| Compound | Space group | Case | Method | Remark | Result |
|---|---|---|---|---|---|
| Ni3In | P63/mmc | - | r²SCAN | - | cell volume per atom 13 Å3/atom |
| Nb5VW4 | P4/mmm | (101) surface, 9.4 Å film | r²SCAN | - | mean nearest-neighbour distance 2.677 Å; distance between the top and bottom atomic planes of the slab 8.493 Å; minimum distance between any two atoms 2.572 Å |
| MgZnGaAl₂ | I4mm | point defect In(Mg), sublattice concentration 1/5 | DFT-LDA | - | density of states within about 0.4 eV of the Fermi energy 0.237 states/eV per atom |
| Pb₂CdTe₃ | Immm | - | WC | doubtful: it includes the strain energy of another functional's geometry | enthalpy of formation -0.3 eV per atom |